First-principles data

At the r2SCAN meta-GGA level, BaTiO3 (P4mm) (tetragonal perovskite structure, in shear on (010) along [101], other stresses relaxed) (remark: in r2SCAN the structure is unstable, or nearly so, even before it's strained; the structure may change to another form before the highest stress) shows a distance between the Ti-O neighbours that the load stretches most (at 1.92% shear strain) of 2.197 Å, a distance between the Ti-O neighbours that the load stretches most (at 2.4% shear strain) of 2.205 Å, a distance between the Ti-O neighbours that the load stretches most (at 3.5% shear strain) of 2.231 Å, a distance between the Ti-O neighbours that the load stretches most (at 7% shear strain) of 2.327 Å, a distance between the Ti-O neighbours that the load stretches most (at 10.5% shear strain) of 2.462 Å and a distance between the Ti-O neighbours that the load stretches most (at 14% shear strain) of 2.654 Å.